Computed values

When LiCdScS3 (#166) is calculated with r²SCAN+rVV10, the mean atomic volume is 21.3 Å³/atom.

When LaAlS3 (#33) is calculated with r²SCAN+rVV10, the magnetic moment per atom is 0.00 Bohr magnetons per atom.

We ran DFT-r2SCAN on PrAl3C3 (P-6m2) and found that its heat of formation is -0.28 eV atom⁻¹.

When TlInBr3 (#14) is calculated with r²SCAN+rVV10, the mean atomic volume is 34.9 Å³/atom.

We ran r²SCAN+U+rVV10 on TiO(NO3)2 (Cmc21) and found that its shear modulus of elasticity is 10 GPa and its elastic modulus is 27 GPa.

We ran DFT-r2SCAN on CuGe12Si16P3 (P1) and found that its shear modulus of elasticity is 62 GPa and its elastic modulus is 149 GPa.

When BeMoO4 (#82) is calculated with r²SCAN+rVV10, the mean atomic volume is 16.9 Å³/atom.

When Mg2RuCl6 (#12) is calculated with DFT-r2SCAN, the heat of formation is -1.63 eV atom⁻¹.

When Zn on Ga's site in LiAgGa2O4 (Pc) is calculated with the study of a defect (r²SCAN, against HSE06's band edges, with one trapped carrier's self-interaction removed), the defect formation energy for a midgap Fermi level, minimized over the allowed atomic chemical potentials is 0.84 eV.

When LiTlBa2Mg4W2O8(PO4)4 (001) (#5) (against: water) is calculated with HSE06, as a correction to r²SCAN+rVV10, the ionisation potential at the HSE06 level is 10.55 eV and the EA (HSE06) is 6.51 eV.

When Pt3Ti2Ta2O12 (201) (#201) is calculated with DFT-r2SCAN (remark: may be polar), the specific surface energy is 1.00 J m⁻².

We ran DFT-r2SCAN on TaW3Mo16N10 (#44) and found that its mean atomic volume is 12.1 Å³/atom.

We ran DFT-r2SCAN on Zr3Si2S (Pmmn) and found that its K0 is 141 GPa.

When Rh3InPb2 (#65) is calculated with DFT-PBEsol, the magnetic moment per atom is 0.00 Bohr magnetons per atom.

We ran DFT-r2SCAN on NaBiHf2O6 (01-12) (#146) and found that its specific surface energy is 1.21 J m⁻².

We ran r²SCAN+rVV10 on Bi2O5 (#15) and found that its mean atomic volume is 13.3 Å³/atom.

When the (001) surface of Cu2AuTaTe4 (P-42m) is calculated with r²SCAN+rVV10, the ionization energy is 4.74 eV.

When CsCu5AuP2 (P4/nmm) is calculated with DFT-r2SCAN, the surface energy for the energetically favored orientation and termination is 0.28 J m⁻² and the work function Φ for the most stable facet and termination is 1.15 eV.

When Zr15Ni16Sn14Sb2 (#121) is calculated with DFT-r2SCAN, the magnetic moment per atom is 0.00 Bohr magnetons per atom.

When CsAuTlIn3 (#123) is calculated with r²SCAN+rVV10, the volumetric mass density is 8.08 g/cc, the energy relative to competing phases is 27 meV per atom, the cohesion energy is 2.73 eV atom⁻¹ and the N(EF) is 0.36 per eV per atom.

When Sc5AgIn2 (#65) is calculated with DFT-r2SCAN, the magnetic moment per atom is 0.00 Bohr magnetons per atom.

We ran DFT-r2SCAN on SrB2O2S2 (Pbcn) and found that its mean atomic volume is 18.3 Å³/atom.

When CaHg10TcTe4S8 (#1) is calculated with DFT-HSE06, the calculated minimum direct energy gap is 0.51 eV.

We ran DFT-r2SCAN on Mg4Zn7Al10 (#147) and found that its heat of formation is -0.04 eV atom⁻¹.